Q: What does HSE06 give for a defect pair of an oxygen vacancy defect and a magnesium-for-hafnium substitution (VO–MgHf) in monoclinic HfO₂ [P2₁/c]?
A: The E_b for Fermi energy at mid-gap (positive = bound) is 1.78 eV, the E_b for Fermi energy at the conduction band edge (positive = bound) is -0.41 eV and the E_b for neutral pair from neutral constituents (positive = bound) is 6.79 eV.